DFT results

Within r2SCAN+U, Ca$_{2}$FeTa$_{2}$O$_{8}$ [C2/c, no. 15] is found to have a stiffness coefficient c$_{44}$ of 62.4 GPa, a stiffness coefficient c$_{55}$ of 50.0 GPa, a stiffness coefficient c$_{66}$ of 32.4 GPa, a stiffness coefficient c$_{15}$ of 23.8 GPa, a stiffness coefficient c$_{25}$ of -0.4 GPa and a stiffness coefficient c$_{35}$ of 29.0 GPa.
Within r2SCAN+U+rVV10, K$_{3}$TiCl$_{6}$ [P2$_{1}$/c, no. 14] is found to have a stiffness coefficient c$_{46}$ of -2.2 GPa.
Within DFT (r2SCAN), Nb$_{2}$Pd$_{9}$Te [P4/mmm, no. 123] is found to have a stiffness coefficient c$_{11}$ of 250 GPa, a stiffness coefficient c$_{12}$ of 143 GPa, a stiffness coefficient c$_{13}$ of 124 GPa, a stiffness coefficient c$_{33}$ of 209 GPa, a stiffness coefficient c$_{44}$ of 42.2 GPa and a stiffness coefficient c$_{66}$ of 94.9 GPa.
MnCo$_{5}$Al$_{4}$ [P4/mmm, no. 123] was studied in DFT (r2SCAN), where its stiffness coefficient c$_{11}$ equals 283 GPa, its stiffness coefficient c$_{12}$ equals 125 GPa, its stiffness coefficient c$_{13}$ equals 126 GPa, its stiffness coefficient c$_{33}$ equals 328 GPa, its stiffness coefficient c$_{44}$ equals 157 GPa and its stiffness coefficient c$_{66}$ equals 162 GPa.
sarcopside Fe$_{3}$(PO$_{4}$)$_{2}$ was studied in r2SCAN+U, where its stiffness coefficient c$_{46}$ equals -11.5 GPa.
SrGeRuO$_{5}$ [C2/c, no. 15] was studied in DFT (r2SCAN), where its stiffness coefficient c$_{44}$ equals 18.1 GPa, its stiffness coefficient c$_{55}$ equals 86.5 GPa, its stiffness coefficient c$_{66}$ equals 29.4 GPa, its stiffness coefficient c$_{15}$ equals 42.0 GPa, its stiffness coefficient c$_{25}$ equals 9.7 GPa and its stiffness coefficient c$_{35}$ equals -42.8 GPa.
Within r2SCAN+rVV10, C$_{8}$H$_{12}$O$_{2}$ [P$\bar{1}$, no. 2] is found to have a stiffness coefficient c$_{45}$ of 1.3 GPa, a stiffness coefficient c$_{46}$ of -1.2 GPa and a stiffness coefficient c$_{56}$ of -2.4 GPa.
Mg$_{2}$Au$_{3}$Al$_{2}$ [C2/m, no. 12] was studied in DFT (r2SCAN), where its stiffness coefficient c$_{46}$ equals -9.3 GPa.
Within DFT (r2SCAN), NiCu$_{5}$In$_{2}$ [P4/mmm, no. 123] is found to have a stiffness coefficient c$_{11}$ of 147 GPa, a stiffness coefficient c$_{12}$ of 136 GPa, a stiffness coefficient c$_{13}$ of 125 GPa, a stiffness coefficient c$_{33}$ of 153 GPa, a stiffness coefficient c$_{44}$ of 60.7 GPa and a stiffness coefficient c$_{66}$ of 74.5 GPa.
Within DFT (r2SCAN), Cu$_{3}$Ag [Pmma, no. 51] is found to have a stiffness coefficient c$_{11}$ of 175 GPa, a stiffness coefficient c$_{12}$ of 127 GPa, a stiffness coefficient c$_{13}$ of 125 GPa, a stiffness coefficient c$_{22}$ of 171 GPa, a stiffness coefficient c$_{23}$ of 127 GPa and a stiffness coefficient c$_{33}$ of 169 GPa.
Within DFT (r2SCAN), Bi3ZrNbO9 [P21] is found to have a stiffness coefficient c$_{44}$ of 47.5 GPa, a stiffness coefficient c$_{55}$ of 59.6 GPa, a stiffness coefficient c$_{66}$ of 62.5 GPa, a stiffness coefficient c$_{15}$ of -1.2 GPa, a stiffness coefficient c$_{25}$ of 0.0 GPa and a stiffness coefficient c$_{35}$ of -3.7 GPa.
Within DFT (r2SCAN), Y$_{6}$GeAs$_{5}$ [C2/m, no. 12] is found to have a stiffness coefficient c$_{11}$ of 138 GPa, a stiffness coefficient c$_{12}$ of 43.0 GPa, a stiffness coefficient c$_{13}$ of 57.1 GPa, a stiffness coefficient c$_{22}$ of 138 GPa, a stiffness coefficient c$_{23}$ of 58.0 GPa and a stiffness coefficient c$_{33}$ of 122 GPa.
Within DFT (r2SCAN), Nb$_{2}$VW$_{2}$Mo$_{4}$ [C2/m, no. 12] is found to have a stiffness coefficient c$_{44}$ of 89.4 GPa, a stiffness coefficient c$_{55}$ of 137 GPa, a stiffness coefficient c$_{66}$ of 73.6 GPa, a stiffness coefficient c$_{15}$ of -0.1 GPa, a stiffness coefficient c$_{25}$ of 0.4 GPa and a stiffness coefficient c$_{35}$ of 0.2 GPa.
Y2Ni2Ag3 [Cmmm] was studied in DFT (r2SCAN), where its stiffness coefficient c$_{44}$ equals 29.4 GPa, its stiffness coefficient c$_{55}$ equals 53.3 GPa and its stiffness coefficient c$_{66}$ equals 35.0 GPa.
Y$_{4}$AlSi$_{3}$ [Pmm2, no. 25] was studied in DFT (r2SCAN), where its stiffness coefficient c$_{44}$ equals 59.6 GPa, its stiffness coefficient c$_{55}$ equals 46.9 GPa and its stiffness coefficient c$_{66}$ equals 92.7 GPa.
Within DFT (r2SCAN), ZrF$_{4}$ [P4$_{2}$/m, no. 84] is found to have a stiffness coefficient c$_{11}$ of 249 GPa, a stiffness coefficient c$_{12}$ of 42.7 GPa, a stiffness coefficient c$_{13}$ of 16.1 GPa, a stiffness coefficient c$_{33}$ of 311 GPa, a stiffness coefficient c$_{44}$ of 24.1 GPa and a stiffness coefficient c$_{66}$ of 71.6 GPa.
Within DFT (r2SCAN), TaNbNi$_{4}$Ir$_{2}$ [Amm2, no. 38] is found to have a stiffness coefficient c$_{11}$ of 469 GPa, a stiffness coefficient c$_{12}$ of 164 GPa, a stiffness coefficient c$_{13}$ of 177 GPa, a stiffness coefficient c$_{22}$ of 451 GPa, a stiffness coefficient c$_{23}$ of 191 GPa and a stiffness coefficient c$_{33}$ of 446 GPa.
Ti$_{2}$VCoIr$_{2}$Al$_{2}$ [P$\bar{4}$m2, no. 115] was studied in DFT (r2SCAN), where its stiffness coefficient c$_{11}$ equals 371 GPa, its stiffness coefficient c$_{12}$ equals 85.8 GPa, its stiffness coefficient c$_{13}$ equals 144 GPa, its stiffness coefficient c$_{33}$ equals 313 GPa, its stiffness coefficient c$_{44}$ equals 141 GPa and its stiffness coefficient c$_{66}$ equals 84.0 GPa.
Within DFT (r2SCAN), alpha-Ba$_{2}$ZrF$_{8}$ is found to have a stiffness coefficient c$_{44}$ of 32.9 GPa, a stiffness coefficient c$_{55}$ of 23.9 GPa and a stiffness coefficient c$_{66}$ of 25.6 GPa.
Ag7Zn [Fm-3m] was studied in DFT (r2SCAN), where its stiffness coefficient c$_{11}$ equals 122 GPa, its stiffness coefficient c$_{12}$ equals 95.4 GPa and its stiffness coefficient c$_{44}$ equals 44.0 GPa.
Within DFT (r2SCAN), Y2Ru2Ge [C2/c] is found to have a stiffness coefficient c$_{46}$ of 9.7 GPa.
Cu3TiO4 [P21/c] was studied in r2SCAN+U, where its stiffness coefficient c$_{46}$ equals -1.1 GPa.
WNi$_{9}$Ga$_{2}$ [P4/mmm, no. 123] was studied in DFT (r2SCAN), where its stiffness coefficient c$_{11}$ equals 316 GPa, its stiffness coefficient c$_{12}$ equals 177 GPa, its stiffness coefficient c$_{13}$ equals 181 GPa, its stiffness coefficient c$_{33}$ equals 296 GPa, its stiffness coefficient c$_{44}$ equals 139 GPa and its stiffness coefficient c$_{66}$ equals 139 GPa.
Within DFT (r2SCAN), AgMg(CO$_{3}$)$_{2}$ [P$\bar{1}$, no. 2] is found to have a stiffness coefficient c$_{45}$ of -2.1 GPa, a stiffness coefficient c$_{46}$ of -4.2 GPa and a stiffness coefficient c$_{56}$ of -19.0 GPa.